Computed values

Na2TiO3 [C2/c]
functional: GGA-PBEsol
ΔH_f: -2.48 eV atom⁻¹
expt.: Na2TiO3 (phase not stated): formation enthalpy = -1591.2 kJ/mol (298 K)